Simulation summary

We ran DFT (r2SCAN) on NiCs₂O₃ (space group Cmcm, No. 63) and found that its centre of the filled O p states is -2.49 eV.